According to LC-ωPBE-D3(BJ)/SMD//B3LYP-D4, the wet-etch step in which HF in water breaks the Sn-O bond of the SnO2 cluster model Sn(OH)2F-OSn(OH)3 (explicit solvation by 3 further H2O, 1 mol dm⁻³ etchant, mechanism in which the metal first coordinates the new ligand) (remark: this method missed its lab check; includes the metal's uptake of water; the metal may hold too few waters; forms with a further bridge, which can be much lower, were left out) has a Gibbs free energy of the intermediate (bond intact, new non-water ligand on the metal) relative to the separated reactants at 25 °C of -130.3 kJ/mol and a free energy of the second transition state (Sn–O bond breaking and hydrogen transfer) with respect to the isolated reactants at 25 °C of -74.6 kJ/mol.